Computed values

amorphous InGaZnO4 (cooled at 3 K/ps), Zn atom (with a share of the trapped electrons; neighbours O at 2.06 and 2.08 Å; nearest metal Zn at 2.53 Å; 1.34 Å from the defect) at an O vacancy holding one H (charge -1; as H on metal; the missing O was bonded to 2 Ga and 2 Zn; nearest metals Zn at 1.3 Å, Zn at 1.6 Å, Ga at 2.3 Å, In at 2.8 Å and Ga at 3.2 Å); r2SCAN (remark: such values missed their lab check; a learned potential made the glass; it may ionize in a larger cell; metals trap two of the electrons, and in HSE06 such forms are almost never as stable as charge +1; the sign means little, as η is near 1); quadrupole coupling C_Q of ⁶⁷Zn: 22.9 MHz; field-gradient asymmetry η: 0.92